Computed values

Compound  Symmetry  System  Method  E_surf [J/m^2]
Ni5CuSi3  P63/mcm  (10-10) surface, no spin  r²SCAN  1.70
La3O3Se  C2/m  (1 0 0) surface  r²SCAN  0.53
Zr6Cu7Zn16  Fm-3m  (331) surface  PBEsol  1.79
BaMo3Te3  P63/m  (10-10) surface  r2SCAN+rVV10  0.48
Ag2SnTeSe2  Cmc21  (110) surface  r2SCAN+rVV10  0.38
AgIn2AsS2  Cc  (0 1 0) surface  r2SCAN+rVV10  0.61
ScAlN2  Pna21  (120) surface  r²SCAN  1.90
MgNiSiO4  Imma  (0 0 1) surface  r2SCAN+U  1.55